Calculated properties

We ran HSE06 on interstitial H near the interface of Al2O3 on As-terminated In0.5Ga0.5As(001) (depth 1.3 Å in In₀.₅Ga₀.₅As from interface 2, bottom In₀.₅Ga₀.₅As(001) face (As-terminated) in contact with Al₂O₃, As coordination 1 at charge +1 and 1 at charge -1) (remark: one site in one model; a charge may be bound only by the small cell) and found that its net spin moment (charge state 0) is 1 μB, its length of the H atom's shortest bond, to As (charge state 0) is 1.515 Å, its intrinsic atomic orbital (IAO) charge of the H atom (charge state 0) is 0.01 e and its largest Hirshfeld spin of one atom, on As (charge state 0) is 0.29 μB.

When the Se_N defect in beta-trisilicon tetranitride in P6₃/m, No. 176 (lowest-energy configuration for each charge state) is calculated with r2SCAN (remark: not checked against measurements), the relaxation volume (charge -3, Fermi level at the valence band top) is 4.7 Å³, the relaxation volume (charge -3, Fermi level at the conduction band bottom) is -2.2 Å³, the slope of the formation energy with tensile biaxial strain in the (001) plane (charge -3, Fermi level at the valence band top) is 110 meV/%, the slope of the formation energy with tensile strain under uniaxial stress along [100] (charge -3, Fermi level at the valence band top, minimum over orientations) is -12 meV/% and the slope of the formation energy with tensile strain under uniaxial stress along [100] (charge -3, Fermi level at the valence band top, maximum over orientations) is 73 meV/%.

We ran r2SCAN on F_O–V_Si in α-quartz silicon(IV) oxide (lowest-energy configuration for each charge state) (remark: depends on the cell's size; not checked against measurements) and found that its lowest principal value of the elastic dipole (positive if it expands the crystal) (charge -1, Fermi level at the valence band top) is -14.3 eV, its middle principal value of the elastic dipole (positive if it expands the crystal) (charge -1, Fermi level at the valence band top) is 4.4 eV and its highest principal value of the elastic dipole (positive if it expands the crystal) (charge -1, Fermi level at the valence band top) is 7.1 eV.

We ran LDA on (Mg, V)-codoped w-AlN with Mg on 4.17% and V on 2.08% of cation sites (zero stress, one Al₄₅Mg₂VN₄₈ special quasirandom structure (SQS), single-domain) (remark: the same calculation in r2SCAN+rVV10 missed its lab check) and found that its piezoelectric constant d33 is 6.8 pm/V, its piezoelectric constant d31 is -2.7 pm/V, its piezoelectric constant d15 is -3.1 pm/V and its piezoelectric constant d33,f of a clamped film (along c) is 4.96 pm/V.

When the gas-phase dissociative ionization e⁻ + Ir(SiH3)(CO)2 → Ir(CO)2 + SiH3⁺ + 2 e⁻ is calculated with r²SCAN-D4//ωB97X-D3(BJ) (remark: not checked against measurements; includes a large, rough spin-orbit shift), the thermochemical threshold energy at 0 K is 11.20 eV.

When an O atom (bonded to 4 In at 2.15 to 2.30 Å) in amorphous indium gallium zinc oxide with an atomic ratio of In:Ga:Zn = 3:1:2 (sample 4, generated by quenching, no defect introduced) is calculated with HSE06 on r²SCAN geometries (remark: such values missed their lab check; a learned potential made the glass), the quadrupole coupling C_Q of ¹⁷O is -1.64 MHz.

We ran ωB97M-V//ωB97X-D3(BJ) on the gas-phase dissociative electron attachment e⁻ + Ge(vinyl)2 → Ge(vinyl)⁻ + C2H3 (remark: not checked against measurements) and found that its thermochemical threshold energy at 0 K is 2.25 eV.

When the gas-phase ligand exchange Al(CH3)2Cl + AlCl3 → Al(CH3)Cl2 + Al(CH3)Cl2 is calculated with CCSD(T)//ωB97X-D3(BJ) (remark: not checked against measurements), the reaction enthalpy at 298 K is -17.2 kJ/mol.

We ran r²SCAN ΔSCF on V_Zr–Hᵢ in ordered Hf₀.₅Zr₀.₅O₂ in Pc, No. 7 (polar orthorhombic phase, Hf and Zr in alternate (001) planes, charge -1, atom: O with 1 O at 1.49 Å, 1 Zr at 2.14 Å and 2 Hf at 2.22 to 2.80 Å, 2.1 Å from the defect) (remark: such values missed their lab check) and found that its core-level O 1s binding-energy shift (relative to the same site in the perfect crystal) is 2.01 eV, its core-level O 1s binding-energy shift (relative to the mean over O's sites in the perfect crystal) is 1.79 eV, its initial-state part of the O 1s shift (relative to the same site in the perfect crystal) is 1.90 eV and its final-state (screening) part of the O 1s shift (relative to the same site in the perfect crystal) is 0.11 eV.

When Pd on Si's site next to interstitial H in diamond cubic Si in Fd-3m (charge 0, spin 1/2, about C1 symmetry, nucleus: Si with 3 Si at 2.33 to 2.37 Å, 1 Pd at 2.41 Å and 1 H at 2.57 Å, with the most spin) is calculated with r²SCAN on HSE06 geometries, the net spin on the atom (in its Voronoi cell) is 0.226 electrons.

When the (31-44) twin boundary in hcp Hf is calculated with r2SCAN, the shortest Hf-Hf distance is 2.80 Å.

We ran B2GP-PLYP-D3(BJ)//ωB97X-D3(BJ) on the gas-phase ion-pair formation e⁻ + Si(NMe2)3 → Si(NMe2)2⁺ + NMe2⁻ + e⁻ (remark: not checked against measurements) and found that its thermochemical threshold energy at 0 K is 8.94 eV.

We ran r²SCAN+rVV10 on (Sc, F) co-substituted perovskite SrTiO₃ (1 Sc on Ti sites and 1 F on O sites per 8 formula units) (energetically most favorable arrangement found, stress-free monoclinic cell (Cm)) (remark: not checked against measurements) and found that its effective coordination number of Ti is 5.8, its largest displacement of Ti from its ideal site is 0.16 Å, its mean bond length of Sc is 2.040 Å, its shortest bond of Sc is 2.011 Å, its effective coordination number of Sc is 6 and its largest displacement of Sc from its ideal site is 0.05 Å.

When the gas-phase dissociative ionization e⁻ + SnH(NH2) → Sn(NH2)⁺ + H + 2 e⁻ is calculated with CCSD(T)//ωB97X-D3(BJ) (remark: not checked against measurements), the thermochemical threshold energy at 0 K is 9.31 eV.

We ran CCSD(T)//ωB97X-D3(BJ) on the gas-phase dissociative ionization e⁻ + GaH2(NMe3) → GaH(NMe3) + H⁺ + 2 e⁻ (remark: not checked against measurements) and found that its thermochemical threshold energy at 0 K is 15.62 eV.

When an isolated neutral Ca–Cs atom pair (lowest-energy electronic solution found, interaction potential in units of the bare nucleus–nucleus Coulomb energy) is calculated with scalar-relativistic r²SCAN (remark: not checked against measurements), the screening function (3.25 Å apart) is 6.52e-05, the screening function (3.5 Å apart) is 3.16e-05, the screening function (3.75 Å apart) is 9.14e-06 and the screening function (4 Å apart) is -3.23e-05.